First-principles data

At the DFT (r2SCAN) level, LiAgSe (space group F-43m, #216) shows a calculated energy gap of 0.69 eV. According to SevenNet-0 (machine-learned potential), Ga2Al3As5 (space group Cm) (-1.6% uniaxial strain along [100]) (remark: without LO-TO splitting) has a highest Γ-point phonon frequency of 322 1/cm. At the rMGGAC level, Mn2FePb (space group F-43m, #216) (remark: not the ground state; doubtful) shows a total magnetic moment per atom of 0.46 μ_B/atom. At the DFT (PBEsol) level, CsRbZn2P2 (space group P-3m1) shows a bulk modulus B of 39 GPa. At the PET-OMat-S (machine-learned potential) level, Ba2ZrS2Se2 (space group I4/mmm, #139) shows a frequency of the lowest Γ-point optical mode (negative values denote imaginary frequencies) of 51.35 1/cm, a directionally averaged lattice thermal conductivity κL at 300 K of 1.558 W/m·K, a lattice thermal conductivity perpendicular to the c axis at 300 K of 1.896 W/m·K, a lattice thermal conductivity κL along c at 300 K of 0.883 W/m·K and an orientation-averaged phonon thermal conductivity at 300 K for isotopically pure material of 1.569 W/m·K. According to HISS, WTlOBr4 (space group C2/m, #12) has an electronic DOS in a window of about ±0.4 eV centered on the Fermi energy of 0.334 states/eV per atom. At the DFT (LDA) level, Ta3Cr (space group Pm-3n, #223) shows an electronic DOS in a window of about ±0.2 eV centered on the Fermi energy of 1.261 states/eV per atom, a spin polarisation in the vicinity of the Fermi level of -11.14 % and a largest on-site spin moment of 0.613 Bohr magnetons. At the DFT (r2SCAN) level, SiSn (space group Pmma, #51) shows a V/N of 27.0 A^3/atom. According to MS2, V3Cu (space group Cmmm, #65) (constrained to the V3Pd lattice) has a calculated energy gap of 0.00 eV. At the HSE06+D3(BJ) level, TiSSe (space group P6_3mc, #186) (remark: without LO-TO splitting) shows a highest Γ-point phonon frequency of 402 1/cm. At the DFT (PBEsol) level, Mg3PCl3 (space group Pm, #6) shows a V/N of 27.2 A^3/atom. At the DFT (LDA) level, ZrTiPt2Cu2In2 (space group P-4m2, #115) (remark: doubtful: it includes the strain energy of another functional's geometry) shows an E_form of -0.54 eV atom⁻¹.